binary-encounter-Bethe (BEB) theory on G0W0 levels//ωB97X-D3(BJ) gives gaseous ZnMe(GeH3) (name: (germyl)(methyl)zinc) (remark: not checked against measurements) a total electron-impact ionization cross section at 10 eV of 0.163 Å², a total electron-impact ionization cross section at 12 eV of 0.668 Å², a total electron-impact ionization cross section at 15 eV of 2.38 Å², a total electron-impact ionization cross section at 20 eV of 5.11 Å², a total electron-impact ionization cross section at 30 eV of 8.66 Å² and a total electron-impact ionization cross section at 50 eV of 11.1 Å².

HSE06 predicts that the complex formed by a W-on-Hf substitution and a Mg-on-Hf substitution in monoclinic hafnium dioxide (charge -1, spin 1/2, about C1 symmetry, nucleus: Hf with 7 O at 2.04 to 2.23 Å, 3.42 Å from the atom with the most spin) (remark: hardly checked against measurements for such a metal; the isotropic part lacks core polarization) has a principal component of A(¹⁷⁷Hf) with the smallest absolute value of 21.3 MHz, a ¹⁷⁷Hf HFC principal value Aii (second largest in magnitude) of 22.0 MHz and a largest-magnitude principal value of the ¹⁷⁷Hf hyperfine tensor of 24.2 MHz.

TASK on r2SCAN+rVV10 geometries predicts that a shorted capacitor of monoclinic (P21/c) Hf0.5Zr0.5O2 (001) between RuAl(110) electrodes (8 cation planes thick, ordered alloy, clamped to the polar phase's lattice, twofold axis a along the polar phase's long axis, CsCl-type RuAl strained to fit the film, abrupt single-domain model) (remark: not checked against measurements) has an OOP electric field magnitude in the film of 0.0 MV/cm.

PBEsol on HSE06 geometries gives the complex formed by a N-on-C substitution and a C-on-Si antisite in 4H-carborundum (4H polytype, charge 0, spin 1/2, on the hexagonal site of C and the quasi-cubic site of Si, about Cs symmetry, nucleus: Si with 4 C at 1.87 to 1.90 Å, 2.66 Å from the atom with the most spin, mean of 2 alike) (remark: the isotropic part lacks core polarization) a ²⁹Si isotropic hyperfine coupling constant of -64.8 MHz and a ²⁹Si dipolar hyperfine coupling T (A∥ = a_iso + 2T) of -3.24 MHz.

r2SCAN+rVV10 gives the reaction SnI* + 3 F* → Sn vacancy + SnF3I(g) at a top Sn atom (originally bonded to 5 O and 1 F) on rutile SnO2(110) fluorinated to a coverage of 9.3 F atoms/nm² (surface area of 1.29 nm² per cell) (remark: not checked against measurements; sensitive to the slab's thickness) an energy cost of releasing the etch product from the surface into the gas phase of 5.64 eV.

r2SCAN on r2SCAN+rVV10 geometries gives a C atom (in C12H31MoN4, which has no bond to the surface; bonded to 3 H and N; C-N 1.45 Å) of reacted Mo(NtBu)2(NMe2)2 (turned into C12H31MoN4 (with H from the slab, with no bond to the surface)) on Ru(0001), with a full layer of H in fcc hollows (coverage 0.63 per nm²) (remark: other products may be lower; a charge-transfer final state, so the main line may lie higher) a Q_Bader of C (final state, incl. core-hole charge) of -0.76 e and a screening electrons gained by the adsorbate with the core hole (Bader count, which overstates charge transfer) of 0.47.

LAK on r2SCAN geometries gives an O atom (bonded to 2 In and 1 Ga at 1.85 to 2.16 Å) in amorphous In-Ga oxide (In:Ga = 3:1) (defect-free, quenched sample 6) (remark: such values missed their lab check; a learned potential made the glass) a ¹⁷O NMR quadrupolar coupling parameter C_Q of 4.66 MHz.

r2SCAN ΔSCF on r2SCAN+rVV10 geometries predicts that a Ru atom (bonded to 4 O, and to O of the surface) of intact adsorbed RuO4 on bare (0001)-oriented slab of hexagonal La2O3 (surface concentration Γ = 0.83 nm⁻²) (remark: its lab check passed, but had no case like this; its calibration, in a metal, may not carry over; a little less sure, as it converged slowly; functionals disagree widely; less sure for a transition metal in a compound) has a Ru 3d5/2 BE (vs. E_vac of the adsorbate-free surface, one-point calibration to experiment) of 291.18 eV.